First-principles data

crystal	case	theory	remark	d_min(Al–Al) [Å]	max. Al-Al bond distance [Å]	Al–C bond length to the adsorbate [Å]	Al–Zn bond length to the adsorbate [Å]
clean Al(111)	surface Al atom (bonded to 5 Al, and to C and Zn of the adsorbate; 0.6 Å above the adsorbate-free surface's top heavy atom) beside the adsorbed product of the step ZnEt* → Zn* + Et* (earlier: ZnEt2 dissociates at its bond to Et), adsorption density 0.91 nm⁻²	r2SCAN+rVV10	the product may have lower forms	2.75	2.93	2.01	2.65